DFT results

crystal  space group  case  method  remark  result
WCl5 on bare, buckled-dimer Si0.5Ge0.5(100) with p(2×2) periodicity  -  undissociated, 0.82 molecules/nm²  r2SCAN+rVV10  distant slab atoms move, so it may depend on the cell's size; one random arrangement of the alloy; at best metastable, as a reacted form is lower in r2SCAN+rVV10  minimum W-Si distance between adsorbate W and surface Si 2.65 Å; minimum W-Ge distance between adsorbate W and surface Ge 2.52 Å; minimum Cl-Ge distance between adsorbate Cl and surface Ge 2.28 Å; minimum Cl-Si distance between adsorbate Cl and surface Si 2.20 Å; largest change in W-Cl bond length on adsorption 0.396 Å
rhombohedral Bi3SbTe6  R-3m, no. 166  C_i, alloy with an ordered atomic arrangement  r2SCAN+rVV10  -  nearest-neighbor C-Te distance (charge state +4) 2.22 Å; nearest-neighbor C-Te distance (charge state +1) 2.08 Å; nearest-neighbor C-Te distance (charge state -2) 2.11 Å
hexagonal SiC (4H, P6₃mc) containing 7.6×10²⁰ Pb atoms/cm³ in place of 1.56% of the C atoms  -  charge-neutral periodic doping, hexagonal site bonded to 4 silicon atoms, cell fixed to the undoped r2SCAN lattice, dopant site symmetry 3m, no spin-orbit interaction  DFT-r2SCAN  not checked against measurements; another form is close in energy, and other methods may prefer it  conduction band edge shift ΔE_c on doping (lowest split level) -0.210 eV; spectral weight (split conduction band edge, lowest level) 25 %; change in energy on doping of the second-lowest level arising from the conduction band edge splitting 0.039 eV; unfolded spectral weight of the second-lowest component of the split conduction band minimum 70 %
Hf substituting for one Ti atom 2.2 Å below the (100) surface of TiN  -  -  r2SCAN+rVV10 on rescaled rev-vdW-DF2 geometries  the same calculation in rev-vdW-DF2 missed its lab check on pure metals  substitution energy of Hf for Ti relative to bulk Hf and bulk Ti 0.46 eV; segregation energy relative to the equivalent site 4.2 Å below the surface (negative if this site is favored) 0.25 eV